[PBEsol] (101) surface of α-cristobalite SiO2 with 4.9 Q³ silanols/nm², band of the C-C stretch of CH bonded to two C and Hf (mixed with the bend of CH bonded to two C and Hf; the 2nd highest in wavenumber of 3 such; 6 modes per cell) at the reacting site after the step O-H* + Hf(MeCp)2Me(OMe) → O-Hf(MeCp)2Me* + MeOH, slab model with a cell area of 1.6 nm² (remark: not checked against measurements; the product may have lower forms): infrared intensity (per cell, field normal to the surface) = 4.1 km/mol